DFT results

monoclinic HfO2 (P21/c), Ca on Hf's site next to N on O's site, charge -2, spin 1/2, on the O site with 4 Hf at a mean 2.20 Å, about C1 symmetry, nucleus: Hf with 6 O at 2.08 to 2.24 Å and 1 N at 2.19 Å, 2.19 Å from the atom with the most spin by r2SCAN on HSE06 geometries (remark: the isotropic part lacks core polarization) → isotropic component of the ¹⁷⁷Hf hyperfine tensor -23.1 MHz, dipolar ¹⁷⁷Hf hyperfine coupling constant T (A∥ = a_iso + 2T) -1.06 MHz